Si, lattice vacancy (V(Si)), charge -1, spin 1/2, about C2v symmetry, nucleus: Si with 3 Si at 2.35 to 2.40 Å, with the most spin, mean of 2 alike by PBEsol on HSE06 geometries (remark: not the lowest state that a search found; the ground state is unsure; the isotropic part lacks core polarization) -> isotropic ²⁹Si hyperfine coupling a -304 MHz, axial ²⁹Si hyperfine coupling b (A∥ = a + 2b) -17.7 MHz
β-Si3N4, boron–vacancy complex (B(Si)–V(N)), charge +1, spin 1/2, on the N site with 3 Si at a mean 1.73 Å, about Cs symmetry, nucleus: Si with 4 N at 1.72 to 1.75 Å, 2.98 Å from the atom with the most spin, mean of 2 alike by DD-PBE0 on HSE06 geometries (remark: this charge is never the stable one; the isotropic part lacks core polarization) -> isotropic ²⁹Si hyperfine coupling a -7.63 MHz, axial ²⁹Si hyperfine coupling b (A∥ = a + 2b) -0.49 MHz
3C-SiC in F-43m, vacancy of Si, 3C polytype, charge -1, spin 3/2, about Td symmetry, nucleus: Si with 4 C at 1.83 to 1.91 Å, 1.83 Å from the atom with the most spin, mean of 12 alike by r²SCAN on HSE06 geometries (remark: the isotropic part lacks core polarization) -> isotropic ²⁹Si hyperfine coupling a 8.52 MHz, axial ²⁹Si hyperfine coupling b (A∥ = a + 2b) -0.17 MHz
low quartz (SiO2), germanium–vacancy complex (Ge(Si)–V(O)), charge +1, spin 1/2, about C1 symmetry, nucleus: Si with 4 O at 1.58 to 1.81 Å, part of the defect, 4.37 Å from the atom with the most spin by DD-PBE0 on HSE06 geometries (remark: this charge is never the stable one; the isotropic part lacks core polarization) -> isotropic ²⁹Si hyperfine coupling a 0.19 MHz, axial ²⁹Si hyperfine coupling b (A∥ = a + 2b) -0.26 MHz